DFT results

Compound & Symmetry & Theory & Equilibrium volume predicted by a machine-learned interatomic potential [Å³ per atom] & Formation energy after relaxation with a machine-learned potential only [eV atom⁻¹] & Energy above hull (E_hull) from relaxation with only a machine learning interatomic potential [meV per atom] \\
\hline
rubidium europium gold germanide (RbEuAu5Ge3) & No. 129 & the learned potential PET-OMATPES, at its own relaxed structure and not DFT's & 22.37 & -0.371 & 55 \\
zirconium tantalum nitride (Zr4Ta2N3) & No. 99 & a learned potential, which relaxed it where DFT didn't & 14.51 & -1.242 & 60 \\
CrO2H & Fdd2 & a learned potential, which relaxed it where DFT didn't & 9.03 & -1.807 & 88 \\
K3NiF6 & C2/m & the learned potential PET-OMATPES, at its own relaxed structure and not DFT's & 16.50 & -2.673 & 16 \\
Ba-Cd-Al compound BaCdAl & No. 62 & a learned potential, which relaxed it where DFT didn't & 28.81 & -0.273 & 52 \\
Hf-V-Fe compound HfVFe4 & No. 216 & a learned potential, which relaxed it where DFT didn't & 13.32 & -0.114 & 64 \\
Ta6Ni2C3S6 & No. 164 & a learned potential, which relaxed it where DFT didn't & 13.83 & -0.844 & 107 \\
YPtGe & P63/mmc & a learned potential, which relaxed it where DFT didn't & 19.30 & -1.135 & 71 \\